1. monoclinic Cd$_4$Zn$_2$Se$_3$STe$_2$ (space group C2, no. 5): optPBE-vdW volume 29.3 Å³ per atom
2. tetragonal Ga$_2$PSb (space group I$\bar{4}$2d, no. 122): SCAN (remark: doubtful: it includes the strain energy of another functional's geometry) formation enthalpy -0.27 eV/atom